Computed values

1. AgLuZn [P6̄2m, hexagonal]: HSE06 hybrid DFT lowest optical phonon at the zone centre (negative if imaginary) 57.98 cm⁻¹
2. ordered KNaSe₀.₅Te₀.₅ [P4mm, tetragonal]: WC (remark: doubtful: it includes the strain energy of another functional's geometry) energy of formation -1.03 eV/atom
3. Zn3BeN2O [P4/mmm]: SevenNet-0 (machine-learned potential) bulk modulus 148 GPa
4. Sn₂Ge₇Si₃ [P3m1, trigonal], +4.5% shear, axes [11̄00] and [112̄0]: SG4 (remark: without LO-TO splitting) top optical phonon 445 cm-1
5. Ta₄Ni₅Ir₃ [C2/m, monoclinic]: DFT-LDA computed band gap 0.00 eV
6. Cu₂CrS₄ [P4̄2m, tetragonal], +2% isotropic strain within the (001) plane: r2SCAN+rVV10 energy relative to the unstrained cell 6.244 meV/atom, mean in-plane stress, positive in tension 2.438 GPa
7. ScNi2Ga2 [I4/mmm]: DFT (PBEsol) density 6.844 g/cm³, mean distance to the nearest neighbour 2.449 Å, lattice constant a 3.742 Å, lattice constant c 10.46 Å, mean distance from the Ga site to its 5 nearest neighbours 2.355 Å
8. ordered Rb₀.₅K₀.₅BrF [Cmcm, orthorhombic], +1.5% isotropic strain within the (100) plane: PBEsol+D3(BJ) volume 24.1 Å³/atom
9. FeBe₃ [P4/mmm, tetragonal], +1.6% strain along the [110] axis, no transverse cell relaxation: r2SCAN meta-GGA (remark: not the ground state) density of states within about 0.4 eV of the Fermi level 0.342 states/eV per atom, highest zone-centre vibration of the computed cell 605.8 cm⁻¹, largest spin moment on one atom 1.733 μB, energy relative to the unstrained cell 2.001 meV/atom, uniaxial stress, positive in tension 4.640 GPa
10. ordered Ba₀.₅Ca₀.₅ [Pmmn, orthorhombic]: PET-OMAD-S (machine-learned potential) volume 48.3 Å³/atom
11. Zr₂Ta₂Rh [I4/mmm, tetragonal]: PET-OMAD-S (machine-learned potential) volume 18.2 Å³/atom
12. CsRb₂Br₃F₆ [C2/m, monoclinic]: DFT (PBEsol) mean electronic relative permittivity 2.187, long-wavelength refractive index (mean over directions) 1.479
13. RhPdO₂ [R3̄m, rhombohedral], uniaxial strain ε = -2% along [112̄0]: OFR2 density of states within about 0.2 eV of the Fermi level 0.157 states/eV per atom, mean Fermi velocity 5.562 10⁵ m/s, energy relative to the unstrained cell 2.045 meV/atom, uniaxial stress, positive in tension -2.833 GPa
14. TiVTa2C4 [P2/m]: PET-MAD-S 1.6 (machine-learned potential) (remark: without LO-TO splitting) top optical phonon 697 cm-1
15. MgYZr₂C [P4/mmm, tetragonal]: DFT (PBEsol) computed band gap 0.00 eV
16. CdMg3ZnS2Te3 [Cm], -0.8% biaxial strain in the (001) plane: r2SCAN meta-GGA energy relative to the unstrained cell 0.699 meV/atom, mean in-plane stress, positive in tension -0.495 GPa
17. NH4At [P-43m]: HSE06 hybrid DFT computed band gap 3.31 eV
18. MgYAuGa [F-43m]: DFT (PBEsol) elastic Debye temperature 236.7 K
19. BaPbF₄ [P4/mmm, tetragonal]: MS1 energy of formation -3.10 eV/atom
20. In₂AlN₃ [I4̄m2, tetragonal]: M06-HF computed smallest direct gap 7.813 eV
21. NaBiTi2O6 [Imm2], on the lattice of NaBiHf2O6: HSE06 hybrid DFT computed band gap 4.19 eV; vs measured: unstrained Na0.5Bi0.5TiO3 (alloy, R3c): optical gap = 3.03 eV (ceramic, UV-visible)
22. ordered Mg₀.₂Zn₀.₈Te₀.₈S₀.₂ [I4̄, tetragonal]: HSE06 hybrid DFT computed smallest direct gap 2.388 eV
23. Zr₅Ga [P4/mmm, tetragonal]: MACE-MPA-0 (machine-learned potential) lowest optical phonon at the zone centre (negative if imaginary) 61.73 cm⁻¹
24. RhIn₂ [Fm3̄m, cubic]: WC volume 20.8 Å³/atom
25. Fe₉SnSi₂ [Immm, orthorhombic]: DFT (PBEsol) volume 11.3 Å³/atom
26. ordered Hg₀.₅Cd₀.₅S₀.₅Se₀.₅ [P6₃mc, hexagonal], in the unit cell of HgZnSSe: N12-SX computed band gap 0.99 eV
27. InGaSe₃ [Cc, monoclinic]: HSE06 hybrid DFT highest zone-centre vibration of the computed cell 281.4 cm⁻¹
28. Ba₂AlNi₃Ge₄ [C222, orthorhombic]: DFT (PBEsol) volume 19.7 Å³/atom
29. Ni₃Ge [I4/mmm, tetragonal]: BLYP computed band gap 0.00 eV
30. ordered Cd₀.₈Hg₀.₂S₀.₂Se₀.₈ [R3m, rhombohedral], +1.6% isotropic strain within the (0001) plane: r2SCAN+D4+SOC energy relative to the unstrained cell 3.851 meV/atom, mean in-plane stress, positive in tension 1.377 GPa
31. Mo₂W₅ [R3̄m, rhombohedral]: DFT (PBEsol) phonon-limited resistivity at 300 K 5.7 μΩ cm
32. ordered Mg₀.₅Hg₀.₅GeAs₂ [I4̄, tetragonal]: optPBE-vdW highest zone-centre vibration of the computed cell 279.3 cm⁻¹